Computed values

At the WC level, a neutral vacant bromine site (Va_Br) in BrCl5Cs2Ru [#107] (supercell size: 36 atoms) shows an average DOS within approximately ±0.4 eV of the Fermi level of 0.489 states/eV per atom, a spin polarisation near the Fermi level of -85.04 %, a total magnetic moment per cell of 6.994 μB and a largest on-site spin moment of 1.320 μB.

At the r2SCAN level, a neutral vacant indium site (Va_In) (site 1 of 4) in ordered In0.8Ga0.2As0.6Sb0.4 [#8] (30-atom supercell, referenced to the pure elements) (remark: doubtful) shows an E_f of 2.83 eV.

At the LDA level, ordered Sn0.45Ge0.15Si0.4 [#5] (remark: doubtful: it includes the strain energy of another functional's geometry) shows a ΔE_mix vs. Imm2 Ge3Si2 and Imm2 Sn3Si2 of 7.363 meV atom⁻¹.

At the PBEsol level, Li substituting for Ru in RuB [P-6m2] (1 in 18) shows a substitution energy of 2.35 eV.